DFT results

Q: What does DFT (r2SCAN) give for cubic cadmium selenide (CdSe) (F-43m, cubic) (in shear on (111) along [11-2], other stresses relaxed) (remark: this method missed its lab check; another distortion may set in much earlier)?
A: The τ_ideal (true shear stress, first peak) is 2.01 GPa and the theoretical shear strength normalised by the shear modulus is 0.185.

Task: estimate the DFT (r2SCAN) result for hexagonal vanadium aluminum carbide (V2AlC) (P6_3/mmc, hexagonal) (MAX-phase structure, in shear on (0001) along [1-100], other stresses relaxed) (remark: this method missed its lab check).
Answer: τ_ideal (true shear stress, first peak) 14.5 GPa and theoretical shear strength normalised by the shear modulus 0.091